Computed values

HSE run on amorphous InGaZnO4 (cooled at 3 K/ps), O vacancy (charge +1; the missing O was bonded to 1 Ga and 3 Zn; nearest metals Ga at 1.8 Å, Zn at 2.1 Å, Zn at 2.9 Å, Zn at 3.1 Å and Ga at 3.3 Å) (remark: not checked against measurements; a learned potential made the glass; it may ionize in a larger cell) finished: E(q) − [E(q+1) + E(q−1)]/2 (positive means charge state q is never stable) = 0.62 eV